Calculated properties

amorphous InGaZnO4, O atom (neighbours Ga at 1.85 Å (which has 4 O), Zn at 1.89 Å (3 O), Zn at 1.98 Å (4 O); 3.93 Å from the defect) at an O vacancy (charge +2; the missing O was bonded to 2 Ga and 1 Zn; nearest metals Zn at 1.8 Å, Ga at 2.2 Å, Ga at 2.3 Å, Zn at 2.9 Å and Zn at 3.4 Å) / r2SCAN with half a core hole (remark: such values missed their lab check; a learned potential made the glass) / shift of the onset of the O K-edge absorption (relative to the same atom without the defect) 0.48 eV / shift of the centroid of the O K-edge absorption (relative to the same atom without the defect) 0.35 eV